Computed values

α-cristobalite SiO<sub>2</sub>(101) with 2.4 trimethylsilyl-capped oxygen atoms and 2.4 OH groups per nm², band of the antisymmetric Si-C stretch of CH3 bonded to Si (mixed with the rock of CH3 bonded to Si; motion of the slab's own bonds; one mode per cell) at the reacting site before the step O-H* + HfCl4 → O-HfCl3* + HCl, 1.6 nm² cell by r²SCAN+rVV10 (remark: one of several forms of this termination) -> mean length of the stretching bonds 1.859 Å, Cartesian force constant between the bond's two atoms (along the bond) 15.2 eV/Å²
gas-phase protolysis Co(tmeda)Cl2 + (CH3)3CNH2 → Co((CH3)3CNH)(tmeda)Cl + HCl, tmeda: tetramethylethylenediamine by PBE0-D3(BJ)//ωB97X-D3(BJ) (remark: the same calculation in ωB97M-V missed its lab check on transition metals' reaction enthalpies) -> reaction enthalpy at 298 K 130.5 kJ/mol
vapor-phase ligand metathesis of SnCl<sub>2</sub> with SiF<sub>4</sub> giving SnClF and SiClF<sub>3</sub> by ωB97X-D3(BJ) -> transition-state entropy at 298 K and 1 bar (relative to the separated reactants, singlet path, step 2 of 2) -149.1 J/(mol K), zero-point contribution to the transition-state enthalpy (relative to the separated reactants, singlet path, step 2 of 2) 0.3 kJ/mol
gaseous C2F3I, name: trifluoroiodoethylene by G0W0@ωB97X-D3(BJ)//ωB97X-D3(BJ) -> binding energy of occupied level 1 (counted from the highest, with levels of like energy grouped) 9.6 eV, binding energy of occupied level 2 (counted from the highest, with levels of like energy grouped) 10.7 eV, binding energy of occupied level 3 (counted from the highest, with levels of like energy grouped) 11.6 eV, binding energy of occupied level 4 (counted from the highest, with levels of like energy grouped) 13.7 eV, binding energy of occupied level 5 (counted from the highest, with levels of like energy grouped) 16.1 eV, binding energy of occupied level 6 (counted from the highest, with levels of like energy grouped) 16.8 eV
YCoSi2 (space group Cmcm), (011) top surface, current in that plane and perpendicular to [100], single crystal with fully diffuse surfaces by r²SCAN + a Boltzmann size-effect model (remark: not checked against measurements; its bulk resistivity comes from a calculation that missed its lab check) -> thin-film resistivity at 295 K (5 nm thick) 113 μΩ cm, thin-film resistivity at 295 K (10 nm thick) 91.3 μΩ cm, thin-film resistivity at 295 K (20 nm thick) 80.5 μΩ cm
amorphous In-Zn mixed oxide with a molar In-to-Zn ratio of 1:3, O atom (bonded to 1 In and 3 Zn; 3.05 Å from the defect) at an O vacancy holding two H (charge +2; as one H on metal and a hydroxyl; the missing O was bonded to 4 Zn; nearest metals Zn at 1.9 Å, Zn at 1.9 Å, Zn at 2.1 Å, Zn at 3.2 Å and Zn at 3.4 Å) by HSE06 on r²SCAN geometries (remark: such values missed their lab check; a learned potential made the glass) -> quadrupole coupling C_Q of ¹⁷O 2.60 MHz
GaAs (space group F-43m, cubic), Au substituting for Ga at the As-core vacancy-type Frank partial dislocation, Burgers vector 1/3⟨111⟩, line along ⟨110⟩, fault plane (111), lowest core structure found, one defect per 16.0 Å of line by r2SCAN -> distance from Au to its nearest atom (in the bulk, charge -1) 2.49 Å, Löwdin charge of Au (in the bulk, charge -1) 0.67 e, Hirshfeld moment of Au (in the bulk, charge -1) 0.20 μB
rearranged form of amorphous Al2O3 with OH, then modified (added HF: 5.4 per nm²), recoil ejection of AlF2 from the surface, kick along the outward normal to the group AlF2 as a whole, which has 2 Al-O and 1 Al-F bonds to the surface and whose Al lies 1.29 Å below the highest atom, 1.11 nm² cell at 0 K by r²SCAN molecular dynamics (remark: not checked against measurements; a learned potential made the glass) -> outward kinetic energy left to the AlF3(OH2) once it has escaped (estimated after a recoil of 10.76 eV) 0.41 eV, outward kinetic energy left to the AlF3 once it has escaped (estimated after a recoil of 13.73 eV) 5.57 eV
Al<sub>8</sub>SbAs<sub>7</sub> (space group F-43m, cubic), ruthenium-for-aluminum substitution (Ru<sub>Al</sub>), an ordered alloy, on the 16e site with 3 As + 1 Sb neighbours at a mean 2.49 Å by r²SCAN with HSE06 band edges (remark: such peaks were too low in GaN) -> emission peak if radiative (hole capture at charge 0) 0.73 eV
Ru(CH3)Cl3 adsorbed on Al/Ru-terminated RuAl(110) by rev-vdW-DF2 -> shortest bond from adsorbate Ru to surface Al 2.31 Å, shortest bond from adsorbate Ru to surface Ru 2.84 Å, shortest bond from adsorbate C to surface Ru 2.31 Å, shortest bond from adsorbate H to surface Ru 1.79 Å, shortest bond from adsorbate Cl to surface Ru 2.37 Å, Ru-C bond length within the adsorbate 2.07 Å
the transition state of the gas-phase addition Mo((CH3)3CN)2Cl2 + SiH4 → MoH(SiH3NC(CH3)3)((CH3)3CN)Cl2, singlet path by ωB97X-D3(BJ) -> magnitude of the imaginary frequency 244 cm-1, Mo-Si distance (additional bond between the two reactants) 2.82 Å, Mo-Si Mayer bond order (additional bond between the two reactants) 0.22, total Hirshfeld charge on the first reactant's atoms 0.12 e
gaseous C2H2, name: acetylene by binary-encounter-Bethe (BEB) theory on G0W0 levels//ωB97X-D3(BJ) (remark: not checked against measurements) -> electron energy at the peak of the ionization cross section 72 eV
reaction cyclo[C(CH3)(CHC(CH3)(O))OSi]* → SiC(CH3)(CHC(CH3)(O))(O)* on Rh(100) by r²SCAN+rVV10//rev-vdW-DF2 (remark: not checked against measurements) -> reaction energy (each species adsorbed separately) 1.84 eV
zinc-blende GaP (space group F-43m), Te on P's site next to a vacancy of Ga, charge -1, spin 1/2, about Cs symmetry, nucleus: Te with 3 Ga at 2.60 to 2.63 Å, part of the defect, 3.59 Å from the atom with the most spin by HSE06 (remark: rough, as it's sensitive to the k-mesh; the isotropic part lacks core polarization; in a test radical the isotropic part was over 25% off the all-electron value) -> isotropic ¹²⁵Te hyperfine coupling a -95.0 MHz, axial ¹²⁵Te hyperfine coupling b (A∥ = a + 2b) -15.6 MHz
TiSi<sub>2</sub> (space group Cmcm, orthorhombic), N at a vacancy trap on the Ti sublattice, N next to 3 Si and 1 Ti, including the vacancy's formation, N taken from N2 gas, removed Ti referred to the pure element by r²SCAN+rVV10 on rescaled r²SCAN geometries (remark: not checked against measurements) -> solution energy (without zero-point energy) 2.94 eV, solution energy (with zero-point energy from r2SCAN) 2.98 eV
W/Cu(100) (single W adatom, 0.25 ML I) by RPBE (remark: not checked against measurements; the search for paths was incomplete; a lower route may have been missed; a lower site may have been missed; it may sink or react before it hops; the added element's arrangement is assumed) -> hopping diffusion barrier in the easiest direction 0.502 eV
amorphous HfO<sub>2</sub> surface at a coverage of 6.7 F atoms per nm², Cl atom (in ClF; bonded to F) of reacted ClF3 (split into ClF2 (on Hf) and F (on Hf)), coverage 0.84 per nm² by PBEsol ΔSCF on r²SCAN+rVV10 geometries (remark: not checked against measurements; one small patch, and a learned potential made the glass; the surface is metastable, as it has a lower form; other products may be lower; less sure, as electrons probably drifted into a level that the hole pulls down) -> core-level Cl 2p3/2 binding-energy shift (relative to Cl bonded to 3 F in gaseous ClF3) -6.48 eV
solid C8H20O2Si (SMILES CC(C)(C)[Si](O)(O)C(C)(C)C), molecular crystal, space group C2/c, 8 formula units per primitive cell by rev-vdW-DF2 -> mean Si-O bond length 1.672 Å, mean Si-C bond length 1.900 Å, shortest intermolecular O-H contact 1.65 Å, shortest intermolecular Si-H contact 2.92 Å, shortest intermolecular H-H contact 1.98 Å
δ-Ni<sub>2</sub>Si(100), Ni termination, with F in a subsurface interstitial site, axes b < a < c, the most weakly bound atom of an adsorbed layer of 9.6 F atoms/nm² (5 per cell), with the others left on the surface, most stable site up to 2.15 Å deep by BEEF-vdW on rescaled rev-vdW-DF2 geometries (remark: the same calculation in rev-vdW-DF2 missed its lab check on pure metals; the layer reconstructs the surface, and other reconstructions may be lower; a whole plane shifted sideways, so it may depend on the slab's size; reference state: metastable, as a structure with another adatom moved lies lower) -> energy relative to F on the surface 2.47 eV
Nb<sub>2</sub>N (space group P-31m, trigonal), scandium diffusion via vacancies, on Nb's site, paired with a vacancy of Nb by r2SCAN -> Bader charge of Sc (at the transition state) 1.51 e, magnetic moment of Sc (at the transition state) 0 μB, relaxation volume (at the transition state) 0.6 Å³, shortest Sc-N distance (at the transition state) 2.17 Å
clean m-ZrO<sub>2</sub>(-111), surface O atom (bonded to H and 2 Zr; 0.1 Å above the adsorbate-free surface's top heavy atom) beside reacted CF3COOH (split into C2F3O2 (on Zr) and H (on O)), coverage 0.75 per nm² by PBEsol ΔSCF on r²SCAN+rVV10 geometries (remark: its lab check passed, but had no case like this; other products may be lower) -> core-level O 1s binding energy (from the vacuum level of the adsorbate-free surface, calibrated to one measured line) 536.83 eV, core-level O 1s binding-energy shift (relative to the substrate's own line) 1.49 eV
a free-standing (111) film of 6 cation layers cut from cubic (fluorite, Fm-3m) CeO2, 1×2 cell, bare by r²SCAN+rVV10 (remark: not checked against measurements) -> mean bond length in cation layer 1 (counted from the surface, mean of both faces) 2.342 Å, mean bond length in cation layer 2 (counted from the surface, mean of both faces) 2.348 Å, mean bond length in cation layer 3 (counted from the surface, mean of both faces) 2.350 Å
transition state 3 in the aqueous-phase Sc–O scission of the Sc<sub>2</sub>O<sub>3</sub> model cluster ScCl<sub>2</sub>(H<sub>2</sub>O)-OSc(OH)<sub>2</sub>(H<sub>2</sub>O) by H<sub>3</sub>PO<sub>4</sub>, 3 further explicit waters, etchant at 1 mol/L, a path on which the metal first binds the new group; at this point: Sc-O breaks by ωB97M-V/SMD//B3LYP-D4 -> Sc-O Wiberg bond order (bond to the leaving group) 0.05, intrinsic atomic orbital charge on the central Sc 1.16 e, intrinsic atomic orbital charge on the leaving O -0.69 e
Mo(110)-(2×1) with 0.5 ML of O in threefold hollow sites, N atom (bonded to 2 C and Hf, and to Mo of the surface; one of 2 alike) of intact adsorbed Hf(NEtMe)4, coverage 0.55 per nm² by RPBE ΔSCF on r²SCAN+rVV10 geometries (remark: not checked against measurements; at best metastable, as a reacted form is lower) -> core-level N 1s binding-energy shift (relative to N bonded to 2 C and Hf in gaseous Hf(NEtMe)4, after adding the adsorbate-free surface's work function) -0.08 eV